First-principles data

rev-vdW-DF2//r2SCAN+rVV10 run on Cu(110) surface carrying 8.4 adsorbed hydrogen atoms per nm², with no termination before adsorption, removal of one surface atom as CuH(g), cell area 0.72 nm² (remark: not checked against measurements; an upper bound) finished: removal energy at the easiest site found, with any ligands taken from the surface = 3.32 eV
rev-vdW-DF2//r2SCAN+rVV10 run on Si(100)-(2×1) with mixed OH/H termination (one OH and one H on every dimer, all OH on a common side of the row) in which 1.7 OH/nm² have been swapped for Cl, removal of one surface atom as SiCl2(g), cell area 1.18 nm² (remark: not checked against measurements; an upper bound) finished: removal energy at the easiest site found, with any ligands taken from the surface = 5.39 eV
HSE06//r2SCAN+rVV10 run on slab of Si0.5Ge0.5(100)-(2×1) with each dimer atom's dangling bond saturated by one Cl and a further 3.3 O atoms adsorbed per nm², removal of one surface atom as GeO(g), cell area 1.23 nm² (remark: not checked against measurements; a rebuilt layer, which a real surface needn't reach; an upper bound; one random arrangement of the alloy) finished: removal energy at the easiest site found, with any ligands taken from the surface = 4.65 eV
r2SCAN+rVV10 run on initially clean amorphous InGaZnO4 with 6.0 O atoms per nm² each replaced by 2 Br, removal of one surface atom as GaBr3(g), cell area 1.16 nm² (remark: not checked against measurements; a rebuilt layer, which a real surface needn't reach; an upper bound; one patch of a glass that a learned potential made) finished: removal energy at the easiest site found, with any ligands taken from the surface = 2.74 eV
rev-vdW-DF2//r2SCAN+rVV10 run on initially clean monoclinic HfO2(-111) with 3.1 × 10¹⁴ O atoms per cm² replaced, each by 2 Br atoms, removal of one surface atom as HfBr4(g), cell area 1.31 nm² (remark: not checked against measurements; an upper bound) finished: removal energy at the easiest site found, with any ligands taken from the surface = 5.13 eV
RPBE//r2SCAN+rVV10 run on initially bare Al(110), after adsorbing 8.9 O per nm², removal of one surface atom as Al(g), 0.90 nm² cell (remark: not checked against measurements; a rebuilt layer, which a real surface needn't reach; an upper bound) finished: removal energy at the easiest site found, with any ligands taken from the surface = 3.16 eV